## slab of Pca2_1 Hf0.5Zr0.5O2(111) in contact on both sides with the (111) surface of short-circuited iridium electrodes, 6 cation planes thick, ordered alloy, fcc Ir strained to fit the film, abrupt single-domain model, polarization counted from cubic fluorite, with 1/2 O added for each outermost cation at its top interface, polarized away from the top interface
TASK on r2SCAN+rVV10 geometries results
remark: the same calculation in HSE06 missed its lab check
electron barrier Φ_e at the interface with negative bound polarization charge: 3.46 eV
Schottky barrier for electrons Φ_Bn (P toward the contact): 2.75 eV
φ_Bp at the interface where P points from the electrode into the film: 1.83 eV
hole barrier height for polarization directed toward the interface: 2.54 eV

## wurtzite zinc oxide (space group P63mc, no. 186), Os substitutional on Zn, minimum-energy configuration at every charge state
HSEsol results
remark: not checked against measurements
lowest principal elastic dipole moment at charge +2 and E_F = E_v (positive sign: defect expands the lattice): 7.5 eV
middle eigenvalue of the elastic dipole tensor, charge state +2, E_F at the valence band maximum (positive for lattice expansion): 12.7 eV
highest principal component of the elastic dipole tensor, P_max (charge state +2, Fermi level at the valence band maximum, positive for expansion of the host): 12.7 eV